Crystal; Symmetry; Functional; Maximum on-site magnetic moment [μB]; Spontaneous magnetization [T]; Energy of the lowest non-ferromagnetic order relative to the ferromagnetic state [meV per magnetic atom]
CrSi2P4; R3m; r2SCAN; 1.83; 0.00; -106.8